First-principles data

Task: estimate the DFT-PBEsol result for Cu3Mn3Se8 [R-3m].
Answer: near-Fermi-level density of states (DOS, window half-width ≈ 0.4 eV) 0.571 states/eV per atom, spin polarization P close to the Fermi level -10.27 % and largest single-site spin moment (m_max) 2.598 μ_B

Task: estimate the BEEF-vdW result for a neutral Cu antisite on the Pd site (Cu_{Pd}) in CuPdV3 [I4mm] (25-atom cell).
Answer: near-Fermi-level density of states (DOS, window half-width ≈ 0.4 eV) 0.926 states/eV per atom

Q: What does DFT-PBEsol give for a Zn atom occupying a Pd lattice site (Zn_{Pd}) (site 3 of 3) in GePd5PtSi2 [Amm2] (1 in 20)?
A: The near-Fermi-level density of states (DOS, window half-width ≈ 0.4 eV) is 0.173 states/eV per atom.

Q: What does DFT-PBEsol give for Bi substituting for S (next to 1 Co and 3 Ni) in FeCoNi4S8 [I-4m2] (1 in 16)?
A: The near-Fermi-level density of states (DOS, window half-width ≈ 0.4 eV) is 0.538 states/eV per atom.

Q: What does DFT (r2SCAN) give for Na substituting for Y in tetragonal YC2 [I4/mmm] (1 in 8)?
A: The near-Fermi-level density of states (DOS, window half-width ≈ 0.4 eV) is 0.230 states/eV per atom.

Q: What does DFT-PBEsol give for Fe substituting for Ir in SrIr2O6 [P-31m] (1 in 6)?
A: The near-Fermi-level density of states (DOS, window half-width ≈ 0.4 eV) is 0.633 states/eV per atom, the spin polarization P close to the Fermi level is 3.84 % and the largest single-site spin moment (m_max) is 1.881 μ_B.

Task: estimate the WC result for a Pt substitutional (Pt_{Nb}) in body-centered cubic Nb (1 in 32).
Answer: near-Fermi-level density of states (DOS, window half-width ≈ 0.4 eV) 1.307 states/eV per atom

Task: estimate the MS-PBEl result for C2MoSiTi2 [P63mc].
Answer: near-Fermi-level density of states (DOS, window half-width ≈ 0.4 eV) 0.343 states/eV per atom

Q: What does hybrid DFT (HSE06) give for a neutral S antisite on the As site (S_{As}) in AsNpS [P4/nmm] (24-atom cell)?
A: The near-Fermi-level density of states (DOS, window half-width ≈ 0.4 eV) is 0.202 states/eV per atom, the spin polarization P close to the Fermi level is 25.24 % and the largest single-site spin moment (m_max) is 3.510 μ_B.

Q: What does hybrid DFT (HSE06) give for a Mn atom occupying a Ge lattice site (Mn_{Ge}) in C11b Ge2Mo (10% Mn)?
A: The near-Fermi-level density of states (DOS, window half-width ≈ 0.4 eV) is 0.222 states/eV per atom, the spin polarization P close to the Fermi level is 49.85 %, the net spin magnetic moment per cell is 3.29 μ_B and the largest single-site spin moment (m_max) is 4.216 μ_B.

Task: estimate the DFT-PBEsol result for a Zr atom occupying a Fe lattice site (Zr_{Fe}) in CuAl2-type FeGe2 (1 in 8).
Answer: near-Fermi-level density of states (DOS, window half-width ≈ 0.4 eV) 0.567 states/eV per atom, spin polarization P close to the Fermi level -28.56 % and largest single-site spin moment (m_max) 1.775 μ_B

Task: estimate the r²SCAN+D3(BJ) result for a Ru atom occupying a Mo lattice site (Ru_{Mo}) in Mo2N3Zr [P63/mcm] (1 in 12).
Answer: near-Fermi-level density of states (DOS, window half-width ≈ 0.4 eV) 0.456 states/eV per atom